HgI (I4/mmm): calculated and measured properties

### Lattice constant a
| source | value | notes |
|---|---|---|
| HSE06+D3 | 5.045 Å | calculated |
| lab | 4.92 Å | tetragonal |